With GGA-PBEsol, we obtain for a neutral O interstitial in Y3Pt8Cu (space group P1) (36-atom cell) a DOS near EF (about ±0.4 eV) of 0.528 states/eV per atom.